Simulation summary

ωB97M-V//r²SCAN+rVV10 gives the reaction Si-H* + SiMe3Cl → Si-SiMe3* + HCl (ligand exchange on a hydrogen-ended surface) on Si(100)-(2×1):H, one H per surface dimer atom (1.18 nm² slab cell) (remark: not checked against measurements) a ΔE_ads before reaction (negative if bound) of -0.39 eV, an energy of reaction between isolated reactants and isolated products of 0.81 eV, an energy change from separated reactants to products still adsorbed on the surface of 0.76 eV and an energy of desorption of the gaseous product of 0.05 eV. ωB97M-V//r²SCAN+rVV10 predicts that the reaction O-Hf(C5H5)2Cl* + H2O → O-Hf(C5H5)2(OH)* + HCl (co-reactant's ligand exchange; following O-H* + HfCp2Cl2 → O-Hf(C5H5)2Cl* + HCl; the grafted Hf is bonded to one O of the surface) on α-cristobalite SiO2(101) with 4.9 single silanols per nm² (1.63 nm² cell) (remark: not checked against measurements) has a ΔE_ads before reaction (negative if bound) of -0.64 eV, an energy of reaction between isolated reactants and isolated products of 0.57 eV, an energy change from separated reactants to products still adsorbed on the surface of 0.45 eV and an energy of desorption of the gaseous product of 0.12 eV.